Computed values

InAlGa₂AsSb₃ (Pm) | PET-MAD-S 1.6 (machine-learned potential) | K0 50 GPa
Pt₇Ag (Fm-3m), lattice fixed to that of Pt₇Ni | DFT-r2SCAN (remark: without LO-TO splitting) | highest phonon wavenumber at q = 0 (without LO–TO splitting) 231 cm-1
Ru₃CN₂ (Amm2), lattice fixed to that of Ta₃CN₂ | DFT-HSE06 (remark: without LO-TO splitting) | highest phonon wavenumber at q = 0 (without LO–TO splitting) 701 cm-1
Ga₂Al₃P₃Sb₂ (R3m), lattice fixed to that of Ga₂Al₃P₃As₂ | DFT-r2SCAN (remark: without LO-TO splitting) | highest phonon wavenumber at q = 0 (without LO–TO splitting) 485 cm-1
scheelite-type LuVO₄, +0.5% biaxial strain parallel to (110) | PET-MAD-S 1.6 (machine-learned potential) | energy difference ΔE with respect to the unstrained lattice 0.420 meV per atom | direction-averaged in-plane stress σip (positive for tension) 1.175 GPa
ordered Sc₀.₅Al₀.₅N (R3m), under an applied pressure of 3 GPa | TPSS | computed lowest direct bandgap 3.127 eV
Ba₂IrNi (R3m) | MACE-MPA-0 (machine-learned potential) (remark: doubtful: it includes the strain energy of another functional's geometry) | formation enthalpy -0.14 eV per atom
PdCo₈ (I4/mmm), +1% biaxial strain parallel to (001) | DFT-r2SCAN | softest optical mode frequency at q = 0 (negative if unstable) 147.3 cm-1
Ga₃AlP₂As₂ (Pmm2), under an applied pressure of 1 GPa | DFT-r2SCAN | ε(0) 11.5
Sc₄TiO₈ (C2/m), -0.75% biaxial strain parallel to (010) | DFT-r2SCAN | largest O–ligand distance in the first coordination shell 2.378 Å | out-of-plane strain ε⊥ for the (010) orientation 0.374 %
Ni₂CuAl₃ (Cmmm), under an applied pressure of 20 GPa | MS1 | electronic DOS in a window of about ±0.2 eV centered on the Fermi energy 0.235 states/eV per atom
KCdAs (P4/nmm) | PET-MAD-S 1.6 (machine-learned potential) | formation enthalpy -0.57 eV per atom